First-principles data

r2SCAN gives cubic TiAl12 (space group Im-3) a ΔEf of -0.06 eV atom⁻¹.

r2SCAN gives β-PbO2 (space group P4_2/mnm) a ΔEf of -0.96 eV atom⁻¹. Experimentally, it has a formation enthalpy of -277 kJ/mol (tetragonal).